{"compound": "hydrolysis of the B-O bond in B(OH)2-OSi(OH)3 (a borosilicate glass cluster model) by water in aqueous solution", "system": "associative reaction in pure water with 2 more waters included explicitly", "method": "ωB97M-V/SMD//B3LYP-D4", "remark": "this method missed its lab check; in ωB97M-V/SMD it lies below a neighboring minimum, so is no barrier from that side", "Gibbs energy of the third transition state relative to the separated reactants (H transfer, 25 °C) [kJ/mol]": 63.9, "Gibbs energy of the fourth transition state relative to the separated reactants (B-O breaks and H transfer, 25 °C) [kJ/mol]": 64.7}
{"compound": "gaseous SePh2⁺", "system": "doublet, cation of: diphenylselenium", "method": "ωB97X-D3(BJ)", "zero-point energy [eV]": 5.004}
{"compound": "commensurately grown Si0.5Ge0.5 on the (001) surface of silicon", "system": "interstitial H (charge +1; 6.8 Å into the Si from the interface; nearest its centre are H at 0.0 Å, Si at 1.6 Å and Si at 1.6 Å) in a stack", "method": "PBEsol on HSE06 geometries", "remark": "atoms' shifts narrowly missed their lab check; one small model of the interface", "initial-state Si 2p binding-energy shift caused by the defect (mean over 2 atoms 1.6 Å from the defect's centre) [eV]": 0.88, "initial-state Si 2p binding-energy shift caused by the defect (mean over 2 atoms 3.0 Å from the defect's centre) [eV]": 0.32, "initial-state Si 2p binding-energy shift caused by the defect (mean over 4 atoms 3.1 Å from the defect's centre) [eV]": 0.32, "initial-state Si 2p binding-energy shift caused by the defect (mean over 8 atoms 4.0 Å from the defect's centre) [eV]": 0.26}
{"compound": "wurtzite AlN", "system": "substitutional calcium on the aluminum site, charge +1, spin 1, about Cs symmetry, nucleus: Al with 4 N at 1.86 to 1.91 Å, 1.91 Å from the atom with the most spin, mean of 2 alike", "method": "PBEsol on HSE06 geometries", "quadrupole coupling eQVzz/h of ²⁷Al [MHz]": 4.96, "net spin on the atom (in its Voronoi cell) [electrons]": -0.001}
{"compound": "4H-SiC", "space_group": "P63mc", "system": "Ga on Si's site next to Ga on Si's site, 4H polytype, charge -1, spin 1/2, on the hexagonal site of Si and the hexagonal site of Si, about Cs symmetry, nucleus: C with 2 Si at 1.82 to 1.83 Å and 2 Ga at 2.01 to 2.03 Å, with the most spin", "method": "HSE06", "isotropic ¹³C hyperfine coupling a [MHz]": 27.7, "axial ¹³C hyperfine coupling b (A∥ = a + 2b) [MHz]": 34.6, "net spin on the atom (in its Voronoi cell) [electrons]": 0.359, "net s spin on the atom (in its PAW sphere) [electrons]": 0.010, "net p spin on the atom (in its PAW sphere) [electrons]": 0.198}
{"compound": "a-SiO2 (4.1 OH/nm²)", "system": "V atom (in C3H7O2V; bonded to 2 O, and to 2 O of the surface) of the adsorbed product of the step O-H* + O-VO(OiPr)2* → (O)2VO(OiPr)* + iPrOH (earlier: VO(OiPr)3 binds at O-H and loses OiPr as iPrOH), surface coverage 0.69 nm⁻²", "method": "PBEsol ΔSCF on r2SCAN+rVV10 geometries", "remark": "its lab check passed, but had no case like this; one small patch, and a learned potential made the glass; the surface is metastable, as it has a lower form; its calibration, in a metal, may not carry over; the product may have lower forms; less sure, as electrons probably drifted into a level that the hole pulls down; less sure for a transition metal in a compound", "core-level V 2p3/2 binding energy (from the vacuum level of the adsorbate-free surface, calibrated to one measured line) [eV]": 523.01}
{"compound": "W", "space_group": "Im-3m, cubic", "system": "W-site Os at an edge dislocation with b ∥ ⟨100⟩, b = ⟨100⟩, line direction ⟨011⟩, slip plane (011), defect spacing of 8.9 Å along the line", "method": "r2SCAN on PBEsol geometries", "remark": "this method missed its lab check", "binding energy to the dislocation (positive if they attract) [eV]": 1.59}
{"compound": "OH-terminated monoclinic ZrO2(001) (7.5 bridging OH nm⁻²)", "system": "band of the antisymmetric Zr-O stretch of OH bonded to two Zr (2 modes per cell) at the reacting site after the step O-H* + HfCl4 → O-HfCl3* + HCl, cell area 1.1 nm²", "method": "PBEsol", "remark": "not checked against measurements; the product may have lower forms; less sure, as it couples to atoms that were held", "infrared intensity (per cell, field normal to the surface) [km/mol]": 11}